First-principles data

cubic Pb2TiSnO6 [Fm-3m] (-1% uniaxial strain parallel to [110]) was studied in PBE, where its strain energy equals 0.573 meV per atom and its uniaxial stress (tension positive) equals -1.494 GPa.
Within PBEsol, GeSiN2O [P21] (+1% uniaxial strain along [010]) is found to have a strain energy of 0.896 meV per atom and a uniaxial stress (tension positive) of 2.558 GPa.
tetragonal Pb3Cd3S2Se4 [P4mm] (-1.6% biaxial strain parallel to (110)) was studied in PBE, where its strain energy equals 5.747 meV per atom and its mean in-plane stress (negative in compression) equals -2.166 GPa.
Within MACE-MPA-0 (machine-learned potential), tetragonal LuMnHg2 [P4/mmm] (+1% biaxial strain parallel to (100)) is found to have a strain energy of 0.993 meV per atom and a mean in-plane stress (negative in compression) of 0.773 GPa.